DFT results

## HF-promoted aqueous-phase hydrolysis of the Si-O linkage in the SiF3-OSi(OH)3 cluster representing SiO2, 1 M etchant, 3 more waters treated explicitly, associative channel
LC-ωPBE-D3(BJ)/SMD//B3LYP-D4 results
remark: this method missed its lab check; in ωB97M-V/SMD it lies below a neighboring minimum, so is no barrier from that side
Gibbs free energy of TS2 (2 H transfers) relative to the separated reactants at 25 °C: 11.4 kJ/mol
G_rel of the 3rd TS (H transfer, T = 25 °C, zero at separated reactants): 30.6 kJ/mol

## aqueous Ge-Sn scission with HF as the etching species (Ge(OH)3-SnH3 cluster for GeSn), 1 M etchant, 3 more waters treated explicitly, associative channel
PBE0-D3(BJ)/SMD//B3LYP-D4 results
remark: this method missed its lab check; the vibrations don't confirm a saddle
G(TS2) − G(separated reactants) for the Ge–Sn bond-breaking step at 25 °C: 123.8 kJ/mol